DFT results

formula	method	remark	result
one S atom on free-standing graphene with a single C vacancy	rev-vdW-DF2 on r²SCAN+rVV10 geometries	r2SCAN+rVV10 missed the one such barrier measured; partly strain, at r2SCAN+rVV10's lattice constant	TS energy for passing through the layer relative to the pristine-layer adatom -3.77 eV
single W atom on suspended single-layer 1T-HfS2 with one V_S in the top face	HSE06+rVV10 on r²SCAN+rVV10 geometries	the same calculation in r2SCAN+rVV10 missed its lab check	ΔE_min (ref. adatom on pristine sheet) -0.69 eV